- the reaction AlH2(CH3)* → AlH(CH3)* + H* on Al/Sc-terminated Al3Sc(111): rev-vdW-DF2 Al-H distance in the transition state (breaking bond) 2.14 Å, magnitude of the transition state's imaginary frequency (rigid slab) 63 cm-1, net Bader charge on the adsorbate in the transition state -0.98 e, zero-point correction to the forward barrier -0.03 eV
- 4H-SiC (P63mc), Al on Si's site next to B on Si's site, 4H polytype, charge -1, Cs symmetry, atom: the defect's B, with 3 C as neighbours: r²SCAN single-atom (Einstein) wavenumber (stiffest axis, with all other atoms held) 776 cm-1, single-atom (Einstein) wavenumber (middle axis, with all other atoms held) 714 cm-1, single-atom (Einstein) wavenumber (softest axis, with all other atoms held) 487 cm-1
- Ir(111) under a methylated silica monolayer that faces it with 4 hydroxyl groups per Si8O12 cell, a model of a low-k dielectric: r2SCAN+rVV10 (remark: not checked against measurements; an idealized interface) work of adhesion 0.348 J/m²
- adsorbed Al(C₂H₅)₂Cl on Al/Rh-terminated RhAl(110): detailed balance with unit sticking on optB88-vdW//rev-vdW-DF2 (remark: the same calculation in rev-vdW-DF2 missed its lab check on binding energies) log10 of the desorption rate constant in s⁻¹ (200 °C) 0.5, log10 of the desorption rate constant in s⁻¹ (300 °C) 3.7, log10 of the desorption rate constant in s⁻¹ (400 °C) 5.8